DFT results

Formula	System	Functional	Remark	log10 of the prefactor of the reaction from the adsorbed state in s⁻¹ at 250 °C	log10 k<sub>fwd</sub> (k<sub>fwd</sub> in s⁻¹, adsorbed reactant) at 250 °C
clean (110) surface of tungsten	reaction [C8H20NSi]* + HfCl4 → Cl* + [C8H20NSi]HfCl3* at a full inhibitor layer of butyl(dimethylamino)dimethylsilane (bound by SiMe2(nBu)(NMe2) → SiC8H20N* + ½ H2; 2.0 per nm²), less one molecule per cell,, 1.48 nm² cell, gas at 10 Pa	transition-state theory on r²SCAN+rVV10	not checked against measurements; from a constrained structure, not a true saddle; with estimated vibrations	11.8	2.6
clean (0001) surface of ruthenium	reaction [C4H9S]* + Ru(C6H6)(chd) → [C4H9S]Ru(C6H6)* + chd (Ru(C6H6)(chd) = (benzene)(1,3-cyclohexadiene)ruthenium) at a full inhibitor layer of butanethiol (bound by BuSH → C4H9S* + ½ H2; 5.7 per nm²), less one molecule per cell,, 1.57 nm² cell, gas at 10 Pa	transition-state theory on r²SCAN+rVV10	not checked against measurements; from a constrained structure, not a true saddle; with estimated vibrations	12.9	-23.7
amorphous SiO2 with 4.1 OH per nm²	reaction imidazole → N2C3H3* + H* (by N-H scission, opening one of the surface's Si-O bonds), 1.45 nm² cell, gas at 10 Pa	transition-state theory on r²SCAN+rVV10	this method missed its lab check on sticking probabilities; one patch of a glass that a learned potential made; the slab has a lower form; with estimated vibrations	11.4	-10.0
a-Al<sub>2</sub>O<sub>3</sub> with an OH site density of 7.2 sites/nm²	reaction [C5H7O2]* + Hf(NMe2)4 → NMe2* + [C5H7O2]Hf(NMe2)3* (Hf(NMe2)4 = tetrakis(dimethylamido)hafnium) at a full inhibitor layer of acetylacetone (enol) (bound by Hacac + OH* → C5H7O2* + H2O; 3.6 per nm²), 1.11 nm² cell, gas at 10 Pa	transition-state theory on r²SCAN+rVV10	not checked against measurements; a higher saddle may lie on the way; from a constrained structure, not a true saddle; one patch of a glass that a learned potential made; the slab has a lower form; with estimated vibrations	13.1	-1.7